First-principles data

formula	case	method	remark	net spin moment (charge state +3) [μB]	shortest distance across the vacancy, In-In (charge state +3) [Å]
P vacancy near the interface of Al2O3 on InP(001) with In surface termination	1.9 Å into the InP from interface 2, the lower cation-terminated (001) face of InP against Al2O3, at a site bonded to 4 In	hybrid DFT (HSE06)	one site in one model; the defect moves or rebonds away from this site	0.00	3.64